DFT results

Crystal, Space group, System, Functional, CRTA Seebeck coefficient α at room temperature for 10¹⁹ cm⁻³ electron doping [μV/K], "m*_cond (10¹⁹ electrons/cm³, 300 K) [m_0]", Fermi surface complexity factor at an electron concentration of 10¹⁹ cm⁻³ and 300 K, Maximum n-type power factor at room temperature (τ = 10 fs) [μW/(cm K²)], "n-type PF_max (best axis, 300 K, τ = 10 fs) [μW/(cm K²)]", Ratio of the maximum n-type power factor along the best axis to the worst-axis power factor at the same carrier concentration and 300 K
zinc-blende GeSi, F-43m, "temperature: 300, bands: hse06, doping: 19", "Boltzmann transport at a constant relaxation time (r²SCAN's bands fitted to HSE06's, with spin-orbit coupling)", -313, 0.28, 8.0, 17.3, 17.3, 1.0
Sb₂TeSe₂, No. 166, "temperature: 300, bands: hse06, doping: 19", "Boltzmann transport at a constant relaxation time (r²SCAN's bands fitted to HSE06's, with spin-orbit coupling)", -168, 0.20, 2.2, 9.2, 11.6, 2.6
Ag₂ZnGeTe₄, No. 82, "temperature: 300, bands: hse06, doping: 19", "Boltzmann transport at a constant relaxation time (r²SCAN's bands fitted to HSE06's, with spin-orbit coupling)", -224, 0.30, 2.5, 5.7, 6.3, 1.4
α-ScO(OH), -, "temperature: 300, bands: hse06, doping: 19", "Boltzmann transport at a constant relaxation time (r²SCAN's bands fitted to HSE06's, with spin-orbit coupling)", -529, 2.30, 4.4, 33.2, 52.6, 2.7